tetragonal VP2H8Br6 (I4/m) / HSE / computed minimum direct band gap 1.82 eV
orthorhombic Mg14ZnGa (Amm2) / r²SCAN / lightness in the CIE L*a*b* color space 96 / a* coordinate in CIELAB color space 0.00 / color parameter b* 0.00 / CIE 1976 a,b chroma 0.00
tetragonal Ba2ZnIn3Sn4 (P-4m2) / r²SCAN / partial DOS of Ba 5d states at EF per eV and Ba atom 0.17 / partial DOS of Zn 3d states at EF per eV and Zn atom 0.003 / partial DOS of In 5s states at EF per eV and In atom 0.080 / partial DOS of In 5p states at EF per eV and In atom 0.17 / partial DOS of Sn 5s states at EF per eV and Sn atom 0.046 / partial DOS of Sn 5p states at EF per eV and Sn atom 0.26
orthorhombic Ca3BCNCl2 (Pnma) / r²SCAN / mean atoms-in-molecules (AIM) basin volume for Ca 13.2 Å³ / mean atoms-in-molecules (AIM) basin volume for B 5.0 Å³ / mean atoms-in-molecules (AIM) basin volume for C 24.0 Å³ / mean atoms-in-molecules (AIM) basin volume for N 21.6 Å³ / mean atoms-in-molecules (AIM) basin volume for Cl 29.2 Å³
orthorhombic Y4AuCSb (Cmcm) / r²SCAN / partial DOS of Y 4d states at EF per eV and Y atom 0.38 / partial DOS of Au 5d states at EF per eV and Au atom 0.046 / partial DOS of C 2p states at EF per eV and C atom 0.047 / partial DOS of Sb 5s states at EF per eV and Sb atom 0.003 / partial DOS of Sb 5p states at EF per eV and Sb atom 0.059
FeCo6Ga (P-6m2) / r²SCAN / EFG Vzz (Fe) 0.09 ×10²¹ V/m² / asymmetry parameter η of the Fe EFG tensor 0.00 / EFG Vzz (Ga) -0.13 ×10²¹ V/m² / asymmetry parameter η of the Ga EFG tensor 0.00 / size of the Ga NMR quadrupolar coupling CQ 0.540 MHz / highest nuclear quadrupole resonance frequency of gallium 0.270 MHz
LaScMg6 (P4/mmm) / r²SCAN / density of states at the Fermi level 0.94 per eV per atom
trigonal Ti5Cr7 (P-3m1) / r²SCAN / mean atoms-in-molecules (AIM) basin volume for Ti 11.2 Å³ / mean atoms-in-molecules (AIM) basin volume for Cr 15.7 Å³
monoclinic CaNiPaS4 (P2_1/m) / r²SCAN / 450 nm reflectance 26 % / 550 nm reflectance 32 % / 633 nm reflectance 38 % / 650 nm reflectance 37 %
tetragonal NiAg3Au12 (P4/mmm) / r²SCAN / mean Bader charge on nickel atoms 0.39 e / mean Bader charge on silver atoms 0.30 e / mean Bader charge on gold atoms -0.11 e
FrRb2Au3P2 (R-3m) / r²SCAN+rVV10 / me* in the ab plane 0.33 m_e / electron mass parallel to the c-axis 0.37 m_e
Zn2SiS4 (I-42m) / r²SCAN / bulk elastic modulus 51 GPa
tetragonal Y2Ir4GaGe3 (P-4m2) / r²SCAN / bulk elastic modulus 173 GPa
cubic NaAu3TiSe4 (P-43m) / r²SCAN+rVV10 / electron effective mass 0.20 m_e
hexagonal Y4TeSe3 (P6_3/mmc) / r²SCAN+rVV10 / mean atoms-in-molecules (AIM) basin volume for Y 16.4 Å³ / mean atoms-in-molecules (AIM) basin volume for Te 39.2 Å³ / mean atoms-in-molecules (AIM) basin volume for Se 31.5 Å³
trigonal Rb2KRhCl6 (P-3m1) / r²SCAN+rVV10 / dNN(Rh–Cl) 2.36 angstrom / dNN(K–Cl) 3.04 angstrom / dNN(Rb–Cl) 3.28 angstrom
rhombohedral Tl4Ce3NpS8 (R-3m) / r²SCAN+rVV10 / electron DOS effective mass 11 m_e / effective density of states at the conduction band edge at room temperature 8.7e+20 cm⁻³ / CB1–CB2 separation within the CBM spin channel 0.00 eV / ΔE from CBM to opposite-spin CBM 0.23 eV / density of states effective mass of holes 20 m_e / NV (300 K) 2.3e+21 cm⁻³
double perovskite Ca2LuTaO6 / r²SCAN + SOC / valence-band spin-splitting energy 0.00 meV / valence-band spin-splitting constant 0.00 eV Å / conduction-band spin splitting 0.00 meV / conduction-band spin-splitting constant α 0.00 eV Å
rhombohedral LiAuF2 (R-3m) / r²SCAN shifted to the HSE06 gap + SOC / refractive index n (λ → ∞) 2.33 / optical permittivity ε_opt 5.41 / refractive index at 589 nm 2.56 / static electronic birefringence 0.604 / Δn(589 nm) 0.870 / lowest photon energy with direct absorption coefficient α_dir ≥ 1 μm⁻¹ 3.25 eV
tetragonal Hf2FePtSb2 (I-42d) / r²SCAN / bulk-to-shear modulus ratio 2.01 / P-wave velocity VP 4.63 km s⁻¹ / S-wave velocity VS 2.53 km s⁻¹ / Debye sound velocity vD 2.82 km s⁻¹ / θ_Debye 310 K / κL,min 0.73 W/m-K
hexagonal Ca2AgZn2P3 (P6_3/mmc) / r²SCAN / ε″ (interband, 3 eV) 18 / ε″ (interband, 5 eV) 9.0
tetragonal LaYRh2B2N2 (P4mm) / r²SCAN / density of states at the Fermi level 0.21 per eV per atom
rhombohedral Ti4SnSe8 (R-3m) / r²SCAN / elastic stiffness C11 103 GPa / elastic stiffness C12 20.7 GPa / elastic stiffness C13 18.4 GPa / elastic stiffness C33 46.5 GPa / elastic stiffness C44 21.2 GPa / elastic stiffness C14 -8.9 GPa
trigonal Tl3Ca2HgF9 (P-3m1) / r²SCAN / electron occupation of the 2p subshell per fluorine atom 5.7 / VBM-referenced center of mass of the occupied F 2p partial DOS -1.80 eV